Computed values

Q: What does r2SCAN give for a Cd_i⁰ center in CdInSc6 (P-6m2) (periodic cell with 24 atoms)?
A: The DOS within ~0.4 eV of E_F is 1.099 states/eV per atom.

Q: What does LDA give for a Fe_Co center (site 4 of 9) in Co9Pd5 (P3m1) (doped with 11.1% iron)?
A: The DOS within ~0.4 eV of E_F is 1.166 states/eV per atom, the spin polarization near the Fermi level is -49.66 %, the total spin moment m_s of the cell is 17.6 μ_B and the largest local magnetic moment (spin contribution) is 2.506 μ_B.

Task: estimate the PBEsol result for a neutral C-on-Si antisite in MoSiC2 (P63mc) (32-atom cell).
Answer: DOS within ~0.4 eV of E_F 0.525 states/eV per atom

Q: What does r2SCAN give for a Ti_Mo center in CoMoRu2 (P4/mmm) (doped with 25% titanium)?
A: The DOS within ~0.4 eV of E_F is 0.911 states/eV per atom.

Q: What does PBE give for Mg2CdAs2 (P-4m2)?
A: The DOS within ~0.4 eV of E_F is 0.166 states/eV per atom, the modulus of rigidity (Hill average) is 25.45 GPa, the E_VRH is 66.27 GPa, the c11 is 96.99 GPa, the c12 is 33.19 GPa and the c13 is 35.47 GPa.

Task: estimate the PBEsol result for a neutral Si vacancy (next to 3 Pd, 2 Si and 4 Ti) in TiPdSi2 (Pmc21) (32-atom cell).
Answer: DOS within ~0.4 eV of E_F 0.555 states/eV per atom

Q: What does PBE give for a neutral N vacancy (site 1 of 4) in HfTiN2 (P2/m) (24-atom cell)?
A: The DOS within ~0.4 eV of E_F is 0.434 states/eV per atom.

Task: estimate the PBEsol result for C3NTi4 (Pm-3m).
Answer: DOS within ~0.4 eV of E_F 0.227 states/eV per atom, modulus of rigidity (Hill average) 207.9 GPa, E_VRH 499.3 GPa, highest phonon frequency at q = 0 for the cell used in the calculation 606.1 cm^-1, TiN–TiC mixing energy (Fm-3m endmembers as reference) -33.85 meV/atom and Poisson's ratio (Voigt–Reuss–Hill average) 0.201

Task: estimate the MS2 result for Ag substituting for Li (site 1 of 2) in Li6CuAl (P-6m2) (5.56% Ag).
Answer: DOS within ~0.4 eV of E_F 0.357 states/eV per atom

Q: What does BLYP give for a Ge_Al center in Al2LiRh (Fm-3m) (site fraction 1/16)?
A: The DOS within ~0.4 eV of E_F is 0.360 states/eV per atom.

Q: What does GFN1-xTB (tight binding) give for CGe2Si (P3m1)?
A: The DOS within ~0.4 eV of E_F is 0.120 states/eV per atom.

Task: estimate the r²SCAN+D3(BJ)-ATM result for a Zr_Pa center in PaPt3 (P6_3/mmc) (site fraction 1/6).
Answer: DOS within ~0.4 eV of E_F 0.452 states/eV per atom

Task: estimate the r2SCAN result for Ag3Ga (Pm-3m) (remark: doubtful).
Answer: DOS within ~0.4 eV of E_F 0.345 states/eV per atom

Task: estimate the PBEsol result for FeNi5Pt2 (P4/mmm).
Answer: DOS within ~0.4 eV of E_F 1.261 states/eV per atom, spin polarization near the Fermi level -41.44 % and largest local magnetic moment (spin contribution) 2.890 μ_B

Q: What does PBE give for a Pb_i⁰ center in Ge6PbSi4Sn (Pm) (periodic cell with 24 atoms)?
A: The DOS within ~0.4 eV of E_F is 0.221 states/eV per atom.

Task: estimate the r2SCAN result for Al2C4Ta3Ti3 (P3m1).
Answer: DOS within ~0.4 eV of E_F 0.351 states/eV per atom

Q: What does PBE give for Nb substituting for Ta in TaN (P-6m2) (under -2.4% of biaxial strain in the (0001) plane, 1 in 18)?
A: The DOS within ~0.4 eV of E_F is 0.050 states/eV per atom.

Q: What does PBE give for a Zn_Al center (3-fold site) in Al3Ir (P6_3/mmc) (doped with 4.17% zinc)?
A: The DOS within ~0.4 eV of E_F is 0.204 states/eV per atom.

Q: What does PBEsol give for a Li_Zn center in CZn2 (Pnnm) (site fraction 1/16)?
A: The DOS within ~0.4 eV of E_F is 0.147 states/eV per atom.

Q: What does PBE give for a C_N center (next to 4 Hf and 2 Ti) in ordered Hf0.75Ti0.25N (Pm-3m) (site fraction 1/16)?
A: The DOS within ~0.4 eV of E_F is 0.362 states/eV per atom.

Task: estimate the PBE result for Na2Re2AsP (P4mm) (under +3% of biaxial strain in the (001) plane).
Answer: DOS within ~0.4 eV of E_F 0.579 states/eV per atom

Q: What does vdW-DF-C09 give for a Sb_Ta center (next to 6 N) in CN2Ta3 (P-6m2) (site fraction 1/12)?
A: The DOS within ~0.4 eV of E_F is 0.368 states/eV per atom.

Task: estimate the SCAN result for CHfNTi (I-4m2).
Answer: DOS within ~0.4 eV of E_F 0.273 states/eV per atom

Task: estimate the PBEsol result for Bi substituting for Nb in NbCrN (P4/nmm) (12.5% Bi).
Answer: DOS within ~0.4 eV of E_F 0.453 states/eV per atom